Computed values

When an O atom (bonded to 1 In and 3 Zn; 3.56 Å from the defect) at an O vacancy (charge +2; the missing O was bonded to 1 In and 3 Zn; nearest metals Zn at 2.1 Å, Zn at 2.1 Å, In at 2.5 Å, Zn at 2.8 Å and In at 3.3 Å) in a-In-Zn-O (cation ratio In:Zn = 1:3) is calculated with LAK on r2SCAN geometries (remark: such values missed their lab check; a learned potential made the glass), the quadrupole coupling C_Q of ¹⁷O is -1.46 MHz. When the recoil ejection of H from the surface of AlN(0001) with OH on three in four of the top Al atoms and H2O on the rest (topmost H, bonded to 1 surface O atom, initial velocity along the outward normal, 1.00 nm² supercell, T = 0 K) is calculated with RPBE on r2SCAN geometries (remark: not checked against measurements), the frozen-atom removal energy (to take neutral H far away with every atom frozen) is 5.13 eV. When a C atom (bonded to 3 H and N; C-N 1.49 Å) of intact adsorbed Zr(NEtMe)4 on adsorbate-free β-Si3N4(0001) (θ = 0.67 nm⁻²) is calculated with PBEsol ΔSCF on r2SCAN+rVV10 geometries (remark: not checked against measurements; the surface is metastable, as it has a lower form; partly dissociated, with a bond stretched by over 18%), the core-level C 1s binding-energy shift (relative to C bonded to 3 H and N in gaseous Zr(NEtMe)4, a mean over 4 such atoms) is -0.31 eV. When the reaction O-H* + TiF4 → O-TiF3* + HF (first ligand exchange) on anatase TiO2(001) with a terminal hydroxyl coverage of 4.7 OH/nm² (surface cell area 1.28 nm²) is calculated with rev-vdW-DF2//r2SCAN+rVV10 (remark: r2SCAN+rVV10 missed its lab check on barriers; the saddle covers only part of the step), the activation barrier (from the adsorbed state) is 0.37 eV, the transition-state energy (relative to the separated reactants) is -0.38 eV, the reverse barrier (from the adsorbed products) is 0.09 eV and the overall barrier (largest rise from any state to a later one, desorption included) is 0.67 eV. We ran HSE06 on Mg-site Nb in MgO (charge +2, spin 1/2, about D4h symmetry, nucleus: O with 1 Nb at 2.09 Å and 5 Mg at 2.15 to 2.17 Å, 2.09 Å from the atom with the most spin, mean of 4 alike) and found that its isotropic ¹⁷O hyperfine coupling a is -1.49 MHz, its axial ¹⁷O hyperfine coupling b (A∥ = a + 2b) is -7.80 MHz, its quadrupole coupling eQVzz/h of ¹⁷O is 1.30 MHz, its field-gradient asymmetry η is 0.31, its net spin on the atom (in its Voronoi cell) is 0.056 electrons and its net p spin on the atom (in its PAW sphere) is 0.025 electrons. We ran a mean-field microkinetic model on rev-vdW-DF2 (worse than guessing on published processes) on thermal ALD of Ir on Ir(111) from IrH(PF3)4, then O2 (doses: 10 Pa for 2 s then 100 Pa for 10 s, with 5 s purges) (remark: this model missed its lab check; etching; that may be false, as this functional puts deposition too far uphill; the outcome rests on a by-product's vapour pressure, which is very unsure; etching may be this functional's error) and found that its net Ir growth per cycle (400 °C) is -5.5 atoms/nm². When Al,W co-doped antipolar orthorhombic Pbca HfO2 with 12.5% Al and 6.25% W on the cation sites (fully relaxed, single Hf26Al4W2O64 SQS) is calculated with r2SCAN+rVV10 (remark: not checked against measurements), the energy relative to the polar Pca21 phase is 20.5 meV per formula unit. When the reaction SiH3Cl* → SiH2Cl* + H* on Si-terminated IrSi(011) (axes b < a < c) precovered with 4.4 PF3 per nm² (1.57 nm² cell) is calculated with harmonic transition-state theory on rev-vdW-DF2 (remark: this method missed its lab check on clean surfaces' barriers; any barrier to entering the layer is left out), the log10 of the reaction probability per collision from the gas (300 °C, if the layer doesn't block it) is -3.7. We ran PBEsol on the band of the symmetric N-C stretch of CH3 bonded to N (one mode per cell) at the reacting site after the step SiMe3(NMe2) → SiMe3* + NMe2* on bare InAs(110) surface with no adsorbates (1.6 nm² supercell) (remark: the product may have lower forms) and found that its mean length of the stretching bonds is 1.439 Å. When the P63mc phase of GaN incorporating 1.2×10²¹ Y atoms per cm³ in place of 2.78% of its Ga atoms (neutral dopants arranged periodically, fixed undoped r2SCAN cell, without spin-orbit interaction) is calculated with HSE06 on r2SCAN geometries (remark: not checked against measurements), the mean energy of the Y d level in the conduction band (above the valence band edge) is 6.18 eV, the bottom of the Y d level in the conduction band (above the valence band edge) is 6.07 eV, the top of the Y d level in the conduction band (above the valence band edge) is 6.31 eV, the filling of the Y d level in the conduction band is 0.0 % and the share on Y of the Y d level in the conduction band is 34 %. We ran r2SCAN+rVV10 on the GaAs(110) surface carrying 1.5 adsorbed hydrogen atoms per nm², with no adsorbates beforehand (surface unit cell of 1.35 nm²) (remark: from a provisional projection) and found that its mean ICOHP of the intact back bonds to As before the modification (surface Ga bonded to 1 H of the added atoms) is -5.45 eV and its mean ICOHP of the intact back bonds to As after the modification (surface Ga bonded to 1 H of the added atoms) is -4.67 eV. We ran HSE06-D3(BJ)//r2SCAN+rVV10 on the reaction Zn(HCOO)* + F* → ZnF(HCOO)(g) at the added Zn atom (originally bonded to 5 F) on ZnF2(110) with one added ZnF2 unit (surface unit cell of 1.65 nm²) (remark: not checked against measurements) and found that its desorption energy of the etch product is 2.60 eV. We ran ωB97X-D3(BJ) on the gas-phase protolysis RhF6 + CH3CH2OH → Rh(CH3CH2O)F5 + HF (remark: spin-contaminated) and found that its transition-state entropy at 298 K and 1 bar (relative to the separated reactants, doublet path, step 2 of 2) is -125.8 J/(mol K) and its zero-point contribution to the transition-state enthalpy (relative to the separated reactants, doublet path, step 2 of 2) is -9.4 kJ/mol. When the aqueous oxidation of the Si-Si bond of SiH2(NH2)-SiH3 (a cluster model of silicon-rich nitride) by peracetic acid (3 additional explicit water molecules, 1 M etchant, stepwise oxidation) is calculated with ωB97M-V/C-PCM//B3LYP-D4 (remark: this method missed its lab check; probably overstates the barrier, as another protonated group would leave first), the Gibbs energy barrier at 25 °C (largest rise from the reactants or any minimum reached first) is 45.5 kJ/mol and the log10 of the Eyring rate per bond in s⁻¹ (25 °C, 1 mol/L of etchant) is 4.8. We ran HSE06 on Al-site Co in α-Al2O3 (μ_tot(q = -1) = 3 μB, μ_tot(q = -2) = 2 μB) (remark: such energies were too low in their lab check) and found that its vertical emission energy if radiative (electron capture at charge -1) is 0.27 eV, its vertical photoionization energy (electron release from charge -2) is 2.50 eV, its vertical emission energy if radiative (hole capture at charge -2) is 5.62 eV and its vertical photoionization energy (hole release from charge -1) is 7.84 eV. We ran r2SCAN on SiO2 (space group P41212) (low cristobalite, [110] uniaxial tensile loading, transverse and shear stresses relaxed) (remark: the structure may change to another form before the highest stress; past the peak, where the crystal may have given way; past the first instability in r2SCAN) and found that its transverse strain (along [001], at 55% tensile strain) is -1.1 %. We ran HSE06 on r2SCAN geometries on a Ga atom (bonded to 4 O; 1.78 Å from the defect) at an O vacancy (charge +2; the missing O was bonded to 1 In and 2 Ga; nearest metals Ga at 1.8 Å, Ga at 2.3 Å, In at 2.5 Å, In at 3.1 Å and In at 3.4 Å) in a-In-Ga-O (cation ratio In:Ga = 1:1) (remark: such values missed their lab check; a learned potential made the glass) and found that its quadrupole coupling C_Q of ⁷¹Ga is 9.8 MHz. We ran r2SCAN+rVV10 on antipolar orthorhombic (Pbca) Hf0.5Zr0.5O2 with Er on 6.25% of the cation sites and compensating vacancies on 1.56% of the O sites (clamped to the polar phase's (111) plane at +2% biaxial strain, in its own lowest orientation, one quasi-random Hf15Zr15Er2O63 cell) and found that its effective coordination number of O is 3.4 and its mean bond length of O is 2.155 Å. We ran rev-vdW-DF2 on the reaction Al(CH3)(Cp)* → Al(CH3)* + (Cp)* on Al-terminated Ni2Al3(10-11) and found that its Al-C distance in the transition state (breaking bond) is 3.07 Å, its magnitude of the transition state's imaginary frequency (rigid slab) is 26 cm-1 and its zero-point correction to the forward barrier is 0.00 eV. When Rh on Si's site in 4H-SiC (space group P63mc) (4H polytype, charge -2, spin 3/2, on the hexagonal site of Si, about C3v symmetry, nucleus: C with 3 Si at 1.82 Å and 1 Rh at 2.09 Å, 2.09 Å from the atom with the most spin) is calculated with DD-PBE0 on HSE06 geometries, the isotropic ¹³C hyperfine coupling a is 5.90 MHz, the axial ¹³C hyperfine coupling b (A∥ = a + 2b) is 3.72 MHz and the net spin on the atom (in its Voronoi cell) is 0.166 electrons. When Hf-site Sc neighboring O-site F in HfO2 (space group Pca21) (charge +1, spin 1/2, on the O site with 3 Hf at a mean 2.10 Å, about C1 symmetry, nucleus: Hf with 7 O at 2.03 to 2.24 Å, 2.24 Å from the atom with the most spin) is calculated with DD-PBE0 on HSE06 geometries (remark: a lower, rearranged state exists; the electron may be partly the host's own), the net spin on the atom (in its Voronoi cell) is -0.012 electrons. When the reaction Ni(tmeda)Cl2* + Al* → Ni(tmeda)Cl* + AlCl* on Al-terminated NiAl(100) (tmeda: tetramethylethylenediamine) is calculated with rev-vdW-DF2 (remark: this method puts whole depositions too far uphill), the reaction energy (each species adsorbed separately) is -0.01 eV. We ran r2SCAN on a periodically ordered alloy containing 1 Mg_In per 8 In lattice sites in InP (space group F-43m) (neutral In7MgP8 supercell, space group F-43m, (111)[11-2] shear, all other stress components relaxed) (remark: on a k-mesh that may miss the band edges) and found that its theoretical band gap (from the highest filled to the lowest empty level, so zero if the guest adds carriers, at 36.8% shear strain) is 0.00 eV, its theoretical band gap (from the highest filled to the lowest empty level, so zero if the guest adds carriers, at 38.5% shear strain) is 0.00 eV, its theoretical band gap (from the highest filled to the lowest empty level, so zero if the guest adds carriers, at 40.2% shear strain) is 0.00 eV and its theoretical band gap (from the highest filled to the lowest empty level, so zero if the guest adds carriers, at 42% shear strain) is 0.00 eV. We ran RPBE on rescaled rev-vdW-DF2 geometries on one zirconium atom incorporated on the titanium sublattice of TiSi at 5.1 Å below the Si/Ti-terminated (210) face (b < c < a setting) (remark: the same calculation in rev-vdW-DF2 missed its lab check on pure metals) and found that its substitution energy (Zr taken from solid Zr, Ti returned to solid Ti) is -0.07 eV. When a Si atom (in SiH; bonded to H, and to 4 Mo of the surface) of reacted SiH3 (split into SiH (on Mo) and 2 × H (on Mo)) on clean Mo(110) (θ = 0.89 nm⁻²) is calculated with r2SCAN on r2SCAN+rVV10 geometries (remark: other products may be lower), the Bader charge of Si (ground state) is 0.30 e, the Bader charge of Si (with the core hole, counting its charge) is -0.41 e and the adsorbate's gain of Bader electrons with the core hole (which overstates the charge transfer) is 1.37. We ran LAK on r2SCAN geometries on an O atom (bonded to 1 Ga and 2 Zn; to 2 Ga and 2 Zn without the defect; 3.27 Å from the defect) at an O vacancy holding one H (charge +1; as H on metal; the missing O was bonded to 1 Ga and 2 Zn; nearest metals Ga at 1.7 Å, Zn at 2.0 Å, Zn at 2.2 Å, Zn at 2.9 Å and Zn at 3.8 Å) in amorphous Ga-Zn oxide (Ga:Zn = 1:1) (remark: such values missed their lab check; a learned potential made the glass) and found that its quadrupole coupling C_Q of ¹⁷O is 2.82 MHz. When the reaction Si-O + HCl → Si-Cl + H-O of one molecule with one Si-O bond in amorphous Hf2Si2O5N2 (at one 1.7 Å bond picked as typical, with the attacked Si bonded to 3 O and 1 N, and the leaving O to 2 Si and 1 Hf at angles of 121° and 127° to the bond, before the molecule comes) is calculated with r2SCAN+rVV10 (remark: a learned potential made the glass), the Bader charge of the attacked Si is 3.20 e and the Bader charge of the leaving O is -1.63 e. We ran r2SCAN molecular dynamics on the recoil ejection of Si from the surface of bare C54-TiSi2(001) (kick 25° from the outward normal at a random open azimuth to the Si atom, which has 4 Si-Ti and 3 Si-Si bonds to the surface and is outermost, 1.57 nm² cell at 0 K, one trajectory after a recoil of 8.072 eV) and found that its greatest force pulling the Si back is 2.55 eV/Å, its rise of the Si at the greatest force is 2.40 Å, its angle of its flight from the normal (as the Si comes clear) is 61 degrees, its kinetic energy of its lateral motion (as the Si comes clear) is 1.54 eV, its kinetic energy of the slab (as the Si comes clear) is 0.24 eV and its largest displacement in the slab (as the Si comes clear) is 0.59 Å. We ran DD-PBE0 on HSE06 geometries on F in an interstitial position neighboring Si-site B in zinc-blende SiGe (an ordered alloy, charge -1, spin 1/2, about C3v symmetry, nucleus: Si with 4 Ge at 2.39 to 2.40 Å, 5.55 Å from the atom with the most spin, mean of 3 alike) (remark: this charge is never the stable one; probably depends on the cell's size; the isotropic part lacks core polarization) and found that its isotropic ²⁹Si hyperfine coupling a is -33.8 MHz and its axial ²⁹Si hyperfine coupling b (A∥ = a + 2b) is -2.28 MHz. When a C atom (bonded to 3 H and Pt; C-Pt 2.14 Å) of intact adsorbed Pt(MeCp)Me3 on Ru(0001)-p(2×2)-O (θ = 1/4, hcp sites) (θ = 0.99 nm⁻²) is calculated with r2SCAN ΔSCF on r2SCAN+rVV10 geometries (remark: not checked against measurements; partly dissociated, with a bond stretched by over 18%), the core-level C 1s binding-energy shift (relative to C bonded to 3 H and Pt in gaseous Pt(MeCp)Me3, after adding the adsorbate-free surface's work function) is -0.78 eV, the initial-state part of the C 1s shift (relative to C bonded to 3 H and Pt in gaseous Pt(MeCp)Me3, after adding the adsorbate-free surface's work function) is 1.81 eV and the final-state (screening) part of the C 1s shift (relative to C bonded to 3 H and Pt in gaseous Pt(MeCp)Me3, after adding the adsorbate-free surface's work function) is -2.59 eV. We ran HSE06 on Zr-site Fe in baddeleyite (ZrO2) (charge -2, spin 2, about C1 symmetry, nucleus: O with 3 Zr at 2.09 to 2.21 Å and 1 Fe at 2.29 Å, 2.29 Å from the atom with the most spin) and found that its isotropic ¹⁷O hyperfine coupling a is -6.68 MHz, its axial ¹⁷O hyperfine coupling b (A∥ = a + 2b) is -1.66 MHz, its quadrupole coupling eQVzz/h of ¹⁷O is 0.46 MHz, its field-gradient asymmetry η is 0.46, its net spin on the atom (in its Voronoi cell) is 0.028 electrons and its net s spin on the atom (in its PAW sphere) is 0.003 electrons. When migration of the Pd interstitial in NbN (space group P-6m2) is calculated with PBEsol on r2SCAN geometries (remark: not checked against measurements), the migration barrier (within the (001) plane) is 1.97 eV, the upper bound on the migration barrier (in all three dimensions) is 2.54 eV and the solution energy at the highest saddle (against bulk Pd) is 13.07 eV.